Calculated properties

According to PBEsol, MgCo2O3 (space group P3m1, No. 156) has a volume of 11.3 Å³ per atom.